r²SCAN+rVV10 predicts that GaAl3Sb4 [P-43m] (temperature: 300) has a lattice thermal conductivity along c at 300 K by the Boltzmann equation in r2SCAN of 41.28 W/(m K).